Calculated properties

When neighboring Sc–vacancy pair in HfO₂ (4-fold vacancy site, Δμ(O) = −2 eV) is calculated with r2SCAN (Freysoldt), the relaxation energy E_rel of the first electron is 1.09 eV and the E_opt of the first trapped electron is 2.93 eV.
When Li₄Ca₃Si₂N₆ [#12] is calculated with r2SCAN meta-GGA, the volume per atom is 11.2 Å³/atom.